Computed values

- HfSiAs in #129: PBEsol formation energy -0.78 eV/atom
- sodium orthovanadate in #62: r2SCAN electron self-trapping energy 0.92 eV, depth of the self-trapped electron's level 2.11 eV, depth of the level of an electron self-trapped on V 2.11 eV
- ScHf₅As₆Se₁₂ in #157: r2SCAN magnetic moment 0.00 μB/atom
- EuCd₂As₂ in #164: the free ion's multiplets free f ion's effective moment at 300 K 7.9 μB
- Ag2ZnSiO4 in I-4, (100) surface: r2SCAN+rVV10 semilocal ionisation energy 6.75 eV, semilocal electron affinity 5.91 eV
- Li₆O(O₂)₂ in #164: r2SCAN volume 8.5 Å³/atom
- BeZrN2 in P3m1: r2SCAN volume 10.6 Å³/atom
- Na₃TbCl₆ in #14: r2SCAN+rVV10 (remark: 4f moments left out) magnetic moment 0.00 μB/atom
- BaCuP in #194: r2SCAN+rVV10 density 5.58 g/cm³, energy above competing phases -56 meV/atom, cohesive energy 4.20 eV/atom, states at Fermi level 0.11 per eV per atom
- Y₂IrAu₂ (1 1 0) in #139: r2SCAN+rVV10 surface energy 1.35 J/m2
- Zr5Sn4 in P63/mcm, (10-11) surface: r2SCAN surface energy 1.53 J/m2
- Au Σ5(310) GB with both Pt and Y: PBE work of separation 1.81 J/m², segregation energy -0.792 eV per solute, segregation energy of the least bound solute -0.346 eV, boundary expansion 1.74 Å